amorphous GaZnO_x (Ga/Zn = 2/1), Zn atom (bonded to 4 O and 1 H; to 4 O without the defect; 1.75 Å from the defect) at interstitial H (charge -1; as H on metal; nearest metals Ga at 1.7 Å, Zn at 1.8 Å, Ga at 2.2 Å, Zn at 3.0 Å and Ga at 3.1 Å) by DFT-r2SCAN (remark: not checked against measurements; a learned potential made the glass; usually not the lowest form at this charge; without the cell's charged background, about 0.2 eV higher per unit of positive charge; with the core hole its sign may differ) → Zn 1s binding energy shift in the initial-state approximation, relative to the Zn mean in the pristine film -0.65 eV, ΔE_B(Zn 1s, initial state) with respect to the same site in the defect-free cell -0.38 eV
HfZrO4 (space group Pc), Sc on Hf's site next to Ta on Hf's site, polar orthorhombic phase, Hf and Zr in alternate (001) planes, charge -1, spin 1/2, about C1 symmetry, nucleus: Zr with 7 O at 2.04 to 2.26 Å, 3.44 Å from the atom with the most spin by DFT-HSE06 (remark: not checked against measurements; the sign means little, as η is near 1) → quadrupolar coupling constant of ⁹¹Zr -17.6 MHz, η 0.90